First-principles data

crystal & space group & system & functional & remark & result \\
\hline
amorphous SiO$_2$ surface at a coverage of 4.1 Si-CH$_3$ groups per nm² & - & surface O atom (bonded to Si, and to Zr of the adsorbate; 0.5 Å below the adsorbate-free surface's top heavy atom) beside reacted ZrCl4 (split into Cl3Zr (on O) and Cl (on Si)), adsorption density 0.69 nm⁻² & r2SCAN on r2SCAN+rVV10 geometries & one small patch, and a learned potential made the glass; other products may be lower & Bader charge of O (ground state) -1.40 e; Bader charge of O (with the core hole, counting its charge) -0.83 e \\
interstitial O in amorphous Ga-Zn oxide (Ga:Zn = 5:1) & - & at a site where it rests at charge 0 as a peroxide ion, with O bonded to Ga at 1.89 Å, and O bonded to Ga at 1.93 Å, Ga at 1.96 Å, Fermi level at the conduction band minimum, against ½O2 & DD-PBE0 & a learned potential made the glass; not checked against measurements, and a related check on crystals missed; one site in one model & formation energy (charge 0) 0.94 eV; formation energy (charge -2) -2.79 eV \\
an isolated pair of neutral Fe and Kr atoms & - & lowest electronic state found, spin-unrestricted & scalar-relativistic r2SCAN & - & expectation value of S² (2 Å apart) 6.02; expectation value of S² (2.2 Å apart) 6.02; expectation value of S² (2.4 Å apart) 6.02; expectation value of S² (2.6 Å apart) 6.02; expectation value of S² (2.8 Å apart) 6.02; expectation value of S² (3 Å apart) 6.02 \\
diamond-cubic germanium & Fd$\bar{3}$m & substitutional O (O$_{Ge}$), charge state -2, O relaxed off-center, resembling an interstitial–vacancy pair & HSE06 & rough, as its electronic state depends on the k-points; rough, as an atom is too loosely held to be harmonic; rough, as it relaxed to another structure than r2SCAN's; that move may be an artifact of one k-point & stretching force constant between O and Ge (the 2 nearest Ge among the neighbors of O and of its starting site) 12.7 eV/Å²; stretching force constant between O and Ge (the 3rd nearest Ge among the neighbors of O and of its starting site) 0.1 eV/Å²; stretching force constant between O and Ge (the 4th to 5th nearest Ge among the neighbors of O and of its starting site) 0.8 eV/Å²; stretching force constant between O and Ge (the 6th nearest Ge among the neighbors of O and of its starting site) 0.4 eV/Å² \\
amorphous indium gallium zinc oxide with an atomic ratio of In:Ga:Zn = 4:1:1 & - & 12 Ga atoms, melt-quench model no. 2, without defects & r2SCAN & not checked against measurements; a learned potential made the glass & mean initial-state Ga 1s binding-energy shift (of the 7 bonded to 4 O, relative to the mean of all) -0.02 eV; mean initial-state Ga 1s binding-energy shift (of the 5 bonded to 5 O, relative to the mean of all) 0.03 eV \\
N-decorated Σ13(510)/[001] STGB in bcc-Mo & - & interstitially segregated, 3.95 solute atoms per square nanometre & LAK + Landauer transport & the same calculation in r2SCAN missed its lab check on pure metals' clean boundaries; may not be converged & specific resistance added to the clean boundary's 0.31 fΩ m²; specific resistance 0.934 fΩ m²; mean electron reflection probability 52.8 %; Landauer conductance per area 0.5647 ×10¹⁵ S/m² \\
gaseous Ta(OEt)2 & - & name: diethoxotantalum & ωB97M-V//ωB97X-D3(BJ) & a ground state's spin is unsure & Ta 5d share of the extra electron's orbital in the relaxed anion 97 %; root-mean-square radius of the extra electron's orbital in the relaxed anion 1.5 Å \\
a-HfO$_2$ (6.7 OH/nm²) & - & reaction [C4H10O3P]H* + HfCl4 → [C4H10O3P]HfCl3* + HCl at a full inhibitor layer of butylphosphonic acid (bound by BuPO3H2 + OH* → PC4H10O3* + H2O; 3.3 per nm²), 1.19 nm² surface unit cell, gas-phase pressure of 10 Pa & transition-state theory on r2SCAN+rVV10 & not checked against measurements; an unconfirmed saddle; one patch of a glass that a learned potential made; the separated products may be too high; with estimated vibrations & log10 of the net rate per site in s⁻¹, ignoring competing reactions (150 °C) 4.2; log10 of the net rate per site in s⁻¹, ignoring competing reactions (250 °C) 4.1; log10 of the net rate per site in s⁻¹, ignoring competing reactions (350 °C) 4.1 \\
As-doped SnO$_2$ (P42/mnm, 4.17% of Sn sites substituted, 1.1×10²¹ cm⁻³) & - & periodic dopants in the neutral charge state, lattice vectors of the r2SCAN-relaxed undoped host, spin-orbit effects omitted & r2SCAN & not checked against measurements & calculated band gap of the undoped host 1.787 eV \\
parallel-stacked bilayer H-MoTe$_2$ sliding from AbA BcB to AbA CaC & - & biaxial strain of +4%, stacking sequence read from the bottom up, capital letters denote anions & LDA & not checked against measurements & 2D elastic constant C11 of one layer 70.8 N/m; 2D elastic constant C12 of one layer 17.0 N/m \\
substitutional N on the O site in amorphous In-Zn-O (In:Zn = 5:1) & - & O site originally coordinated by two Zn at 1.86 and 1.98 Å and one In at 2.04 Å & r2SCAN & a learned potential made the glass; not checked against measurements, and a related check on crystals missed; a single hole may be bound too weakly; one site in one model; in a larger cell the conduction band may take its electrons & effective correlation energy U 0.98 eV \\
dissociative electron attachment to gas-phase HfF$_3$(OH) forming OH⁻ and HfF$_3$ & - & - & r2SCAN-D4//ωB97X-D3(BJ) & not checked against measurements & thermochemical threshold energy at 0 K 4.04 eV \\
clean Si$_{0.75}$Ge$_{0.25}$(001)-(2×1) at the in-plane lattice constant of Si (−1.0% strain) & - & reaction Si2H6(g) → Si2H5* + H* (dissociative adsorption) at the two atoms of one dimer (bare Si and bare Si), cell cross-section 2.36 nm² parallel to the surface & RPBE//r2SCAN+rVV10 & r2SCAN+rVV10 missed its lab check on barriers; one random arrangement of the alloy & activation barrier (from the adsorbed state) 0.15 eV; transition-state energy (relative to the separated reactants) 0.36 eV; reverse barrier 1.86 eV; overall barrier (largest rise from any state to a later one) 0.36 eV \\
an As dangling bond (backed by one As, one Ga and one In) with O in place of the As near the interface of Al2O3 on As-terminated In0.5Ga0.5As(001) & - & 0.9 Å into the In0.5Ga0.5As from interface 1, the upper As-terminated (001) face of In0.5Ga0.5As against Al2O3 & r2SCAN & one site in one model; shallow levels aren't counted; includes a wider rearrangement of the stack & stable charge across the gap of In0.5Ga0.5As -2 e \\
tetragonal (P42/nmc) HfO2 with Ti on 6.25% of the cation sites & - & stress-free, one quasi-random Hf30Ti2O64 cell & r2SCAN+rVV10 & - & effective coordination number of Ti 4.3; mean bond length of Ti 1.883 Å; effective coordination number of Hf 6.5; mean bond length of Hf 2.128 Å; effective coordination number of O 3.1; mean bond length of O 2.110 Å \\
ZnAg$_2$Mg & Fm$\bar{3}$m & single-crystalline, specularity parameter p = 0, average over crystal orientations & PBEsol + a Boltzmann size-effect model & not checked against measurements; its bulk resistivity comes from a calculation that missed its lab check & square-wire resistivity at 295 K (5 nm wide) 21.5 μΩ cm; square-wire resistivity at 295 K (10 nm wide) 13.1 μΩ cm; square-wire resistivity at 295 K (20 nm wide) 8.82 μΩ cm; square-wire resistivity at 295 K (50 nm wide) 6.24 μΩ cm \\